Simulation summary

With DFT-r2SCAN, we obtain for the (110) surface of ScTaRu2 in Fm-3m a work function of 4.3 eV.
With Boltzmann equation in r²SCAN, we obtain for beta-GaNaO2 a share of the lattice thermal conductivity that is tunnelling between modes at 300 K by the Boltzmann equation in r2SCAN of 4.00 %, a ratio of the best direction's lattice thermal conductivity to the worst's at 300 K by the Boltzmann equation in r2SCAN of 1.32, a lattice thermal conductivity in its worst direction at 300 K by the Boltzmann equation in r2SCAN of 7.97 W/(m K), a mean width of the phonons, as a share of their frequency, at 300 K by the Boltzmann equation in r2SCAN of 1.80 % and a mean lattice thermal conductivity in r2SCAN at 300 K of 9.4 W/(m K).
With DFT-r2SCAN, we obtain for HfCoGe2 in P4/nmm a bulk modulus of 130 GPa.
Calculations on Cu2Ga3Y3 in Cmcm with r²SCAN, from the optical spectrum yield a plasma energy of the free electrons of 3.13 eV.
With r²SCAN+U with the gap of HSE06, with independent particles, we obtain for ilmenite-type MnO3Sn a film's extinction coefficient k at 193 nm of 0.50 and a film's refractive index n at 193 nm of 2.15.
With DFT-r2SCAN, we obtain for Ga3Pd2Pr in P6/mmm a volume of 18 Å³/atom.
Calculations on columbite-type O6V2Zn with DFT-r2SCAN yield a net moment of 0.0 μB/atom.
Calculations on MgO3V in Cmcm with r²SCAN, with HSE06's ε∞ yield a highest vibration at Γ, with the longitudinal shift of 1086 cm⁻¹ and a static birefringence of 0.442.
With r²SCAN+rVV10, we obtain for HfS5Y2 in Pnma a bulk modulus of 95 GPa.
Calculations on Ruddlesden-Popper Ba2O4Sn with DFT-HSE06 yield an energy of formation of -2.4 eV/atom.
Calculations on a (310)-oriented surface of CoZr2 in I4/mcm with DFT-r2SCAN yield a work function of 3.7 eV.
With DFT-HSE06, we obtain for AlCdGd3S7 in P6_3 a theoretical band gap of 3.3 eV.
With DFT-r2SCAN, we obtain for WNiB2 in Pnma a volume of 9 Å³/atom.
Calculations on GePdSc in P-62m with DFT-r2SCAN yield a net moment of 0.0 μB/atom.
Calculations on a (310)-oriented surface of N4Ti4V in I4/m with DFT-r2SCAN yield a work function of 3.0 eV.
Calculations on GeHg3O4 in P1 (gap: HSE06, wavelength: 589, thickness: 500) with r²SCAN with independent particles and HSE06's gap, at 589 nm yield a refractive index at 589 nm, if that lies below the direct gap of 2.208 and a birefringence at 589 nm, if that lies below the direct gap of 0.488.
With r²SCAN+U, with HSE06's ε∞, we obtain for FeMnO6Y2 in P2_1/c a highest vibration at Γ, with the longitudinal shift of 690 cm⁻¹.
With Meep, on r²SCAN with the gap of HSE06, we obtain for O3TiV in R-3 a wire-grid extinction ratio at 365 nm of 0.7 dB and a wire-grid transmittance at 365 nm of 85 %.
Calculations on GeNiS in Pca2_1 with DFT-r2SCAN yield a density of 6.11 g/cm³, an energy above competing phases of 11 meV/atom and a cohesive energy of 4.24 eV/atom.
Calculations on orthorhombic O4SnW with r²SCANh yield a theoretical least direct gap of 2.21 eV, a theoretical band gap with spin-orbit coupling of 2.10 eV, a density of 7.40 g/cm³ and an energy above competing phases of 7 meV/atom. In experiments on O4SnW (Pnna), the band gap is 1.7 eV (α, approximate). In experiments on O4SnW (β, cubic, P213), the band gap is 2.6 eV.
With DFT-HSE06, we obtain for RbZn4P3 in R-3m a theoretical least direct gap of 1.26 eV, a density of 4.35 g/cm³ and an energy above competing phases of 8 meV/atom.
With DFT-r2SCAN, we obtain for Mn5GeB2 in I4/mcm a mean ε2 of the transitions between bands from 800 to 2500 nm of 32.5, a mean absorption of a small sphere in water from 700 to 1350 nm of 4.8 μm² per μm³ and a mean absorption of a small sphere in water from 400 to 700 nm of 14.7 μm² per μm³.
With r²SCAN+rVV10, we obtain for S4SiSr2 in P2_1 a density of 3.26 g/cm³, an energy above competing phases of -65 meV/atom and a cohesive energy of 4.83 eV/atom. As measured, S4SiSr2 (monoclinic, P21/m) has a density of 3.23 g/cm³ (X-ray density).
With r²SCAN+rVV10, we obtain for HgIn4As4Se in R3m a volume of 28 Å³/atom.